Computed values

## MoSeS (P-3m1, No. 164)
r²SCAN+rVV10 results
average electron effective mass: 0.76 m_0

## Cr<sub>2</sub>VO<sub>5</sub> (I4<sub>1</sub>/amd, No. 141)
r²SCAN+U results
average electron effective mass: 1.50 m_0

## C<sub>17</sub>H<sub>14</sub>BFN<sub>2</sub>O<sub>2</sub> (P2<sub>1</sub>, No. 4)
r²SCAN+rVV10 results
average electron effective mass: 8.30 m_0

## K2LiCrBr6 (P-3m1)
r²SCAN+U+rVV10 results
average electron effective mass: 2.60 m_0

## Ba<sub>2</sub>SrNp<sub>3</sub>N<sub>8</sub> (R3m, No. 160)
r2SCAN results
average electron effective mass: 4.40 m_0

## Cs<sub>4</sub>CaPu<sub>3</sub>O<sub>12</sub> (Im-3m, No. 229)
r2SCAN results
average electron effective mass: 3.40 m_0

## BaAl<sub>2</sub>(P<sub>2</sub>O<sub>7</sub>)<sub>2</sub> (P-1, No. 2)
r2SCAN results
average electron effective mass: 0.68 m_0

## Mo<sub>2</sub>O<sub>2</sub>(PO<sub>4</sub>)(P<sub>2</sub>O<sub>7</sub>) (P2<sub>1</sub>/c, No. 14)
r²SCAN+U results
average electron effective mass: 6.80 m_0

## EuSi<sub>2</sub>O<sub>2</sub>N<sub>2</sub> (P1, No. 1)
r2SCAN results
average electron effective mass: 0.59 m_0

## CoAlO3 (R-3)
r²SCAN+U results
average electron effective mass: 2.40 m_0

## K<sub>5</sub>H<sub>3</sub>S<sub>5</sub>O<sub>14</sub> (C2/m, No. 12)
r2SCAN results
average electron effective mass: 13.00 m_0

## Ta<sub>3</sub>W(PO<sub>4</sub>)<sub>6</sub> (R3, No. 146)
r²SCAN+U results
average electron effective mass: 6.10 m_0

## BaRuO<sub>4</sub> (P2<sub>1</sub>/c, No. 14)
r2SCAN results
average electron effective mass: 18.00 m_0

## C<sub>11</sub>H<sub>10</sub>N<sub>4</sub>O<sub>3</sub> (P-1, No. 2)
r²SCAN+rVV10 results
average electron effective mass: 7.50 m_0

## YAc(BO<sub>3</sub>)<sub>2</sub> (C2/c, No. 15)
r2SCAN results
average electron effective mass: 0.50 m_0

## Cs3RbOCl2 (Immm)
r²SCAN+rVV10 results
average electron effective mass: 0.47 m_0

## Bi<sub>2</sub>Pd<sub>2</sub>O<sub>7</sub> (Fd-3m, No. 227)
r2SCAN results
average electron effective mass: 4.40 m_0

## FeSn(BO3)2 (P-1)
r²SCAN+U results
average electron effective mass: 0.64 m_0

## Ba<sub>3</sub>TmRu<sub>2</sub>O<sub>9</sub> (P6<sub>3</sub>/mmc, No. 194)
r2SCAN results
average electron effective mass: 9.50 m_0

## Rb<sub>2</sub>Tb<sub>2</sub>ZrS<sub>6</sub> (C2/m, No. 12)
r²SCAN+rVV10 results
average electron effective mass: 0.76 m_0

## AgCoCrF<sub>6</sub> (P-31c, No. 163)
r²SCAN+U results
average electron effective mass: 7.10 m_0

## ZnMnTeSe (R3m, No. 160)
r²SCAN+rVV10 results
average electron effective mass: 1.30 m_0

## Mg<sub>2</sub>VWO<sub>6</sub> (P1, No. 1)
r²SCAN+U results
average electron effective mass: 3.00 m_0

## K<sub>2</sub>AtF (P4/nmm, No. 129)
r²SCAN+rVV10 results
average electron effective mass: 0.35 m_0